Computed values

HSE06 on r2SCAN geometries predicts that an O atom (neighbours Zn at 1.92 Å (which has 4 O), In at 2.05 Å (5 O), In at 2.12 Å (5 O); 2.47 Å from the defect) at an O vacancy (charge +2; the missing O was bonded to 3 In; nearest metals In at 2.2 Å, In at 2.4 Å, In at 2.7 Å, Zn at 2.9 Å and In at 3.4 Å) in amorphous InZnO_x (In/Zn = 5/1) (remark: such values missed their lab check; a learned potential made the glass; the sign means little, as η is near 1) has a quadrupole coupling C_Q of ¹⁷O of 2.96 MHz and a field-gradient asymmetry η of 0.89.